Crystal & Space group & Case & Method & Remark & Result \\
\hline
Ta & Im-3m, No. 229 & free-standing (100) nanofilm (thickness 1.16 nm), 7 ML thick & PBEsol + non-self-consistent spin-orbit coupling on rescaled r2SCAN geometries & - & electronic density of states at the Fermi energy, N(E_F) 1.12 states/(eV atom) \\
N1 Ta1 & P-6m2, No. 187 & isolated [10-10] wire in vacuum, 0.57 nm in diameter,, wire stoichiometry Ta6N6, 12 atoms in the 1D unit cell & r2SCAN & magnetic here, unlike the bulk, perhaps spuriously; not relaxed again in its lowest spin state; another spin state competes & N(E_F) (with broadening, E_F within the gap) 0.0375 states/(eV atom) \\
Al1 Mo3 & Pm-3n, No. 223 & random distribution of aluminum vacancies, c = 6.2/100 per lattice site, or 25% relative to Al sites only & PBEsol & - & electronic density of states at the Fermi energy, N(E_F) 0.57 states/(eV atom) \\
Mo & Im-3m, No. 229 & isolated [100] wire in vacuum, 0.44 nm in diameter,, 3 atoms in one repeat length & PBEsol + non-self-consistent spin-orbit coupling on rescaled r2SCAN geometries & partly reconstructed from the ideal cut; run without spin, though it may be magnetic & electronic density of states at the Fermi energy, N(E_F) 1.58 states/(eV atom) \\
Ni1 Si1 & Pnma, No. 62 & atomic site-swapping disorder, long-range order parameter S = 0.90, with 1 fully ordered and 0 fully disordered & LDA on PBEsol geometries & - & electronic density of states at the Fermi energy, N(E_F) 0.31 states/(eV atom); total energy per atom referenced to the perfect lattice 0.095 eV atom⁻¹ \\
Al2 Cu1 & I4/mcm, No. 140 & free-standing (101) nanofilm (thickness 0.37 nm), 6 atomic layers thick, Al surface and Cu subsurface layers on each side, 0.34 Å apart before relaxation & PBEsol on rescaled r2SCAN geometries & - & electronic density of states at the Fermi energy, N(E_F) 0.524 states/(eV atom) \\
Au & Fm-3m & free-standing 2.38 nm thick (111) film, 10 atomic layers & PBEsol + non-self-consistent spin-orbit coupling on rescaled r2SCAN geometries & - & electronic density of states at the Fermi energy, N(E_F) 0.308 states/(eV atom) \\
Al1 Au1 & P2_1/m, No. 11 & randomly distributed Al_Au substitutional defects, c = 6.0/100 per lattice site, or 12% relative to Au sites only & r2SCAN on PBEsol geometries & the perfect host distorts too; a cell changed shape, which a film might not allow & electronic density of states at the Fermi energy, N(E_F) 0.22 states/(eV atom) \\
Al1 Rh1 & Pm-3m, No. 221 & free-standing (110) nanofilm (thickness 2.32 nm), 11 ML thick & PBEsol + non-self-consistent spin-orbit coupling on rescaled r2SCAN geometries & - & electronic density of states at the Fermi energy, N(E_F) 0.257 states/(eV atom) \\
MoSi2 & I4/mmm & free-standing 1.81 nm thick (110) film, 8 atomic layers, with 5.6 H atoms/nm² adsorbed in an ordered layer on the top face & RPBE on rescaled r2SCAN geometries & - & density of states at the Fermi energy per conductor atom 0.219 states/(eV atom) \\
Co1 Si2 & Fm-3m, No. 225 & randomly distributed Si_Co substitutional defects, c = 2.9/100 per lattice site, or 9% relative to Co sites only & r2SCAN on PBEsol geometries & - & electronic density of states at the Fermi energy, N(E_F) 0.25 states/(eV atom) \\
As1 Nb1 & I4_1md, No. 109 & free-standing (112) nanofilm (thickness 0.68 nm), 6-atomic-layer slab, asymmetrically terminated, topmost layer Nb & r2SCAN & magnetic here, unlike the bulk, perhaps spuriously; functionals differ widely on its moments & N(E_F) (with broadening, E_F within the gap) 0.110 states/(eV atom) \\
N1 Ti1 & Fm-3m, No. 225 & isolated [111] wire in vacuum, 0.48 nm in diameter,, wire stoichiometry Ti7N7, 14 atoms in the 1D unit cell & PBEsol on rescaled r2SCAN geometries & another spin state competes & electronic density of states at the Fermi energy, N(E_F) 0.585 states/(eV atom) \\
Ir & Fm-3m & free-standing 4.04 nm thick (100) film, 21 atomic layers & r2SCAN & a lower magnetic state may have been missed & electronic density of states at the Fermi energy, N(E_F) 0.913 states/(eV atom) \\
Al1 Pt1 & P2_13, No. 198 & random distribution of aluminum vacancies, c = 6.2/100 per lattice site, or 12% relative to Al sites only & r2SCAN on PBEsol geometries & - & electronic density of states at the Fermi energy, N(E_F) 0.34 states/(eV atom) \\
Os & P6_3/mmc, No. 194 & isolated [0001] wire in vacuum, 1 nm in diameter,, 24 atoms in one repeat length & PBEsol + non-self-consistent spin-orbit coupling on rescaled r2SCAN geometries & functionals differ widely on its moments & electronic density of states at the Fermi energy, N(E_F) 1.34 states/(eV atom) \\